Computed values

We ran Boltzmann transport at a constant relaxation time (r2SCAN's bands fitted to HSE06's, with spin-orbit coupling) on HfMoTe2SeS in P-3m1 (temperature: 300, bands: hse06) and found that its undoped Seebeck coefficient at room temperature is -180 μV/K. We ran Boltzmann transport at a constant relaxation time (r2SCAN's bands fitted to HSE06's, with spin-orbit coupling) on Ba3GeO in Pm-3m (temperature: 300, bands: hse06) and found that its undoped Seebeck coefficient at room temperature is -10 μV/K. When PbBiSbTe in R3m (temperature: 300, bands: hse06) is calculated with Boltzmann transport at a constant relaxation time (r2SCAN's bands fitted to HSE06's, with spin-orbit coupling), the undoped Seebeck coefficient at room temperature is 8 μV/K. When Ca2La3GeAs2N in Cmcm (temperature: 300, bands: hse06) is calculated with Boltzmann transport at a constant relaxation time (r2SCAN's bands fitted to HSE06's, with spin-orbit coupling), the undoped Seebeck coefficient at room temperature is -3 μV/K. We ran Boltzmann transport at a constant relaxation time (r2SCAN's bands fitted to HSE06's, with spin-orbit coupling) on Li2LaScCd2Sb4 in P-3m1 (temperature: 300, bands: hse06) and found that its undoped Seebeck coefficient at room temperature is 9 μV/K. When SrSnBi2 in I-42d (temperature: 300, bands: hse06) is calculated with Boltzmann transport at a constant relaxation time (r2SCAN's bands fitted to HSE06's, with spin-orbit coupling), the undoped Seebeck coefficient at room temperature is -3 μV/K. When Bi2SbS3 in P-3m1 (temperature: 300, bands: hse06) is calculated with Boltzmann transport at a constant relaxation time (r2SCAN's bands fitted to HSE06's, with spin-orbit coupling), the undoped Seebeck coefficient at room temperature is 7 μV/K. When Sn3Ge in P-4m2 is calculated with Boltzmann transport at a constant relaxation time (r2SCAN's bands fitted to HSE06's, with spin-orbit coupling), the undoped Seebeck coefficient at room temperature is -10 μV/K, the conductivity effective mass at an electron concentration of 10²⁰ cm⁻³ and 300 K is 0.16 m₀, the Seebeck coefficient at room temperature and an electron concentration of 10²⁰ cm⁻³ in the constant relaxation time approximation is -43 μV/K, the conductivity effective mass at a hole concentration of 10²⁰ cm⁻³ and 300 K is 0.30 m₀, the thermopower at room temperature for hole doping of 10²⁰ cm⁻³ within the constant scattering time approximation is 25 μV/K and the n-type N_v*K* at room temperature and a carrier density of 10²⁰ cm⁻³ is 3.1.